{"compound": "Cr-Al compound CrAl", "space_group": "Pm3̄m", "method": "GGA-PBEsol", "remark": "not the ground state", "average volume per atom [Å³/atom]": 13.5}
{"compound": "lanthanum platinum antimonide La₂PtSb₂", "space_group": "P6₃/mmc", "method": "r²SCAN", "average volume per atom [Å³/atom]": 29.4}
{"compound": "ruthenium iridium nickel silicide RuIrNi₄Si₆", "space_group": "Pmm2", "method": "r²SCAN", "average volume per atom [Å³/atom]": 12.0}
{"compound": "AgAlSeSO₈", "space_group": "C2/m", "system": "C2/m order with 100% unlike pairs", "method": "HSE", "average volume per atom [Å³/atom]": 13.3}
{"compound": "yttrium gallium selenide Y₃GaSe₂", "space_group": "C2/c", "method": "GGA-PBEsol", "remark": "doubtful: it relaxed to a cell whose proportions differ from the given one's by over 8%", "average volume per atom [Å³/atom]": 23.6}
{"compound": "rhodium cobalt arsenide Rh₂CoAs", "space_group": "I4/mmm", "method": "SevenNet-l3i5 (machine-learned potential)", "average volume per atom [Å³/atom]": 13.6}
{"compound": "Y-Lu-Sc-Pd compound YLu₂Sc₃Pd₆", "space_group": "Immm", "system": "-0.5% uniaxial strain along [001]", "method": "r²SCAN", "average volume per atom [Å³/atom]": 19.2}
{"compound": "calcium iridium oxide Ca₆IrO", "space_group": "P3̄1m", "method": "SevenNet-l3i5 (machine-learned potential)", "average volume per atom [Å³/atom]": 33.0}